Crystal; Symmetry; System; Method; Remark; DOS near EF (about ±0.4 eV) [states/eV per atom]
PtSSe; No. 156; P atom occupying a Se lattice site (P_{Se}) (site 3 of 4), on 1 of 12 sublattice sites; r2SCAN+rVV10; doubtful: the average over energy may be far from the value at the Fermi level itself, and can even change the other way; 0.166